First-principles data

An O interstitial defect (O_i) in tantalum nitride (P-62m) (under 1 bar of O2, if no compound forms) was studied in r²SCAN+rVV10 on rescaled r²SCAN geometries (remark: not checked against measurements; beyond the dilute limit, so only a formal value), where its log₁₀ solubility of O (O/host atomic ratio) at 100 °C equals 27.7, its log₁₀ solubility of O (O/host atomic ratio) at 400 °C equals 13.0 and its log₁₀ solubility of O (O/host atomic ratio) at 800 °C equals 6.2. An O interstitial defect (O_i) in niobium (Im-3m) (under 1 bar of O2, if no compound forms) was studied in r²SCAN+rVV10 on rescaled r²SCAN geometries (remark: the same calculation in r2SCAN missed its lab check on heats of solution; beyond the dilute limit, so only a formal value), where its log₁₀ solubility of O (O/host atomic ratio) at 100 °C equals 55.7, its log₁₀ solubility of O (O/host atomic ratio) at 400 °C equals 29.0 and its log₁₀ solubility of O (O/host atomic ratio) at 800 °C equals 16.7. An O interstitial defect (O_i) in copper dialuminide (I4/mcm) (under 1 bar each of H2O and H2, if no compound forms) was studied in DFT (r2SCAN) (remark: not checked against measurements; beyond the dilute limit, so only a formal value), where its log₁₀ solubility of O (O/host atomic ratio) at 100 °C equals 20.8, its log₁₀ solubility of O (O/host atomic ratio) at 400 °C equals 10.4 and its log₁₀ solubility of O (O/host atomic ratio) at 800 °C equals 5.7. Within RPBE on rescaled r²SCAN geometries, interstitial O in Mo3Si (Pm-3n) (under 1 bar each of H2O and H2, if no compound forms) (remark: not checked against measurements) is found to have a log₁₀ solubility of O (O/host atomic ratio) at 100 °C of -44.7, a log₁₀ solubility of O (O/host atomic ratio) at 400 °C of -25.6 and a log₁₀ solubility of O (O/host atomic ratio) at 800 °C of -16.6. Within PBEsol on rescaled RPBE geometries, O at a vacancy trap site in cobalt (Fm-3m) (ferromagnetic, vacancies in equilibrium, under 1 bar each of H2O and H2, if no compound forms) (remark: not checked against measurements) is found to have a log₁₀ solubility of O (O/host atomic ratio) at 100 °C of -41.6, a log₁₀ solubility of O (O/host atomic ratio) at 400 °C of -23.6 and a log₁₀ solubility of O (O/host atomic ratio) at 800 °C of -15.0. Interstitial O in Pt (Fm-3m) (under 1 bar of O2, if no compound forms) was studied in RPBE on rescaled r²SCAN geometries (remark: the same calculation in r2SCAN missed its lab check on heats of solution; run without spin, though r2SCAN would give the crystal moments), where its log₁₀ solubility of O (O/host atomic ratio) at 100 °C equals -29.1, its log₁₀ solubility of O (O/host atomic ratio) at 400 °C equals -18.2 and its log₁₀ solubility of O (O/host atomic ratio) at 800 °C equals -13.0. Interstitial O in Ti2N (P42/mnm) (under 1 bar of O2, if no compound forms) was studied in PBEsol on rescaled r²SCAN geometries (remark: not checked against measurements; beyond the dilute limit, so only a formal value), where its log₁₀ solubility of O (O/host atomic ratio) at 100 °C equals 52.2, its log₁₀ solubility of O (O/host atomic ratio) at 400 °C equals 26.8 and its log₁₀ solubility of O (O/host atomic ratio) at 800 °C equals 15.1. Within DFT (r2SCAN), an O interstitial defect (O_i) in titanium nitride (Fm-3m) (under 1 bar of O2, if no compound forms) (remark: not checked against measurements) is found to have a log₁₀ solubility of O (O/host atomic ratio) at 100 °C of -32.4, a log₁₀ solubility of O (O/host atomic ratio) at 400 °C of -20.3 and a log₁₀ solubility of O (O/host atomic ratio) at 800 °C of -14.6. An O interstitial defect (O_i) in ditantalum nitride (P-31m) (under 1 bar each of H2O and H2, if no compound forms) was studied in DFT (r2SCAN) (remark: not checked against measurements), where its log₁₀ solubility of O (O/host atomic ratio) at 100 °C equals -9.7, its log₁₀ solubility of O (O/host atomic ratio) at 400 °C equals -6.5 and its log₁₀ solubility of O (O/host atomic ratio) at 800 °C equals -4.8. O at a vacancy trap site in tungsten (Pm-3n) (the lowest of the inequivalent W sites, vacancies in equilibrium, under 1 bar each of H2O and H2, if no compound forms) was studied in PBEsol on rescaled r²SCAN geometries (remark: not checked against measurements), where its log₁₀ solubility of O (O/host atomic ratio) at 100 °C equals -55.9, its log₁₀ solubility of O (O/host atomic ratio) at 400 °C equals -31.6 and its log₁₀ solubility of O (O/host atomic ratio) at 800 °C equals -20.2. Within DFT (r2SCAN), an O interstitial defect (O_i) in tungsten carbide (P-6m2) (under 1 bar of O2, if no compound forms) (remark: not checked against measurements) is found to have a log₁₀ solubility of O (O/host atomic ratio) at 100 °C of -33.5, a log₁₀ solubility of O (O/host atomic ratio) at 400 °C of -21.0 and a log₁₀ solubility of O (O/host atomic ratio) at 800 °C of -15.2. An O interstitial defect (O_i) in ruthenium (P6_3/mmc) (under 1 bar of O2, if no compound forms) was studied in r²SCAN+rVV10 on rescaled r²SCAN geometries (remark: the same calculation in r2SCAN missed its lab check on heats of solution), where its log₁₀ solubility of O (O/host atomic ratio) at 100 °C equals -20.5, its log₁₀ solubility of O (O/host atomic ratio) at 400 °C equals -13.5 and its log₁₀ solubility of O (O/host atomic ratio) at 800 °C equals -10.2. An O interstitial defect (O_i) in trinickel aluminide (Pm-3m) (under 1 bar each of H2O and H2, if no compound forms) was studied in RPBE on rescaled r²SCAN geometries (remark: not checked against measurements; run without spin, though r2SCAN would give the crystal moments), where its log₁₀ solubility of O (O/host atomic ratio) at 100 °C equals -32.2, its log₁₀ solubility of O (O/host atomic ratio) at 400 °C equals -18.8 and its log₁₀ solubility of O (O/host atomic ratio) at 800 °C equals -12.5.